First-principles data

InGaZnO4 in the amorphous state, Ga atom (bonded to 5 O; 2.42 Å from the defect) at interstitial H (charge -1; as H on metal; nearest metals In at 1.7 Å, Ga at 2.4 Å, In at 2.6 Å, In at 3.1 Å and In at 3.2 Å) by HSE06 on r2SCAN geometries (remark: such values missed their lab check; a learned potential made the glass; usually not the lowest form at this charge) -> ⁷¹Ga NMR quadrupolar coupling parameter C_Q 18.9 MHz
alpha-quartz SiO2, substitutional Pd on the Si site, most favourable atomic arrangement for each defect charge by r²SCAN (remark: the spin is unsure; not checked against measurements) -> relaxation volume in charge state 0 5.4 Å^3